Computed values

RPBE//rev-vdW-DF2 run on the reaction TiI3* → TiI2* + I* on Al-terminated γ-TiAl(110) (remark: this method puts whole depositions too far uphill; may include the slab's own magnetism) finished: ΔE of reaction with adsorbates at infinite separation = 0.03 eV